Simulation summary

crystal	space group	system	functional	result
intermetallic Hf3IrCu2	P-3m1	(11-20) face	r²SCAN	vacuum work function 4.1 eV
Pd8As2P	C2/m	-	r²SCAN	bulk modulus B0 153 GPa
ZnAlSbTe	Pmn21	-	r²SCAN+rVV10	modulus of rigidity 28 GPa; Young's modulus E 72 GPa
Ti3H2 (titanium hydride)	Immm	(110) face	r²SCAN	surface energy σ 1.8 J m-2
Li2Cr2O7 (lithium chromium oxide)	C2/c	(011) face, nonmagnetic calculation	r²SCAN	surface energy σ 0.2 J m-2
CaAg6Ga2	P4/mmm	-	r²SCAN	V/N 19 Å^3/atom
Ca3La3Pt4	Amm2	-	r²SCAN+rVV10	V/N 26 Å^3/atom
Ag2CdSnSe3S	Cm	(001) face	r²SCAN	surface energy σ 0.2 J m-2